DFT results

At the r2SCAN+rVV10 level, a free-standing (101) slab of polar orthorhombic (Pca21) HfO$_2$ with 6 cation layers (polar axis c, 1×2 cell, with 1 × (O²⁻ added on the positive face and O²⁻ taken off on the negative face) per 73 Å² cell) (remark: not checked against measurements) shows a vertical distance from cation layer 1 to cation layer 2, counted from the surface with positive bound charge of 1.593 Å, a vertical distance from cation layer 2 to cation layer 3, counted from the surface with positive bound charge of 1.900 Å, a vertical distance from cation layer 3 to cation layer 4, counted from the surface with positive bound charge of 1.769 Å, a vertical distance from cation layer 4 to cation layer 5, counted from the surface with positive bound charge of 1.844 Å and a vertical distance from cation layer 5 to cation layer 6, counted from the surface with positive bound charge of 1.686 Å. According to r2SCAN+rVV10, a free-standing (001) film of 6 cation layers cut from polar orthorhombic (Pca21) Hf0.5Zr0.5O2 (polar axis c, Hf and Zr in alternate planes, at +3% biaxial strain, with 1 × (OH⁻ added on the positive face and H⁺ added on the negative face) per 28 Å² cell) (remark: not checked against measurements) has a vertical distance from cation layer 1 to cation layer 2, counted from the surface with positive bound charge of 2.349 Å, a vertical distance from cation layer 2 to cation layer 3, counted from the surface with positive bound charge of 2.454 Å, a vertical distance from cation layer 3 to cation layer 4, counted from the surface with positive bound charge of 2.457 Å, a vertical distance from cation layer 4 to cation layer 5, counted from the surface with positive bound charge of 2.534 Å and a vertical distance from cation layer 5 to cation layer 6, counted from the surface with positive bound charge of 2.424 Å. According to r2SCAN+rVV10, a free-standing (110) slab of polar orthorhombic (Pca21) ZrO$_2$ with 8 cation layers (polar axis c, with 3 × (O replaced by 2 F) on each face per 37 Å² cell) (remark: not checked against measurements; it may have no barrier to the lower form; only metastable) has a separation of cation layers 1 and 2 (layer 1 at the face with the higher vacuum level) of 1.774 Å, a separation of cation layers 2 and 3 (layer 1 at the face with the higher vacuum level) of 1.994 Å, a separation of cation layers 3 and 4 (layer 1 at the face with the higher vacuum level) of 1.695 Å, a separation of cation layers 4 and 5 (layer 1 at the face with the higher vacuum level) of 1.988 Å, a separation of cation layers 5 and 6 (layer 1 at the face with the higher vacuum level) of 1.664 Å and a separation of cation layers 6 and 7 (layer 1 at the face with the higher vacuum level) of 2.003 Å.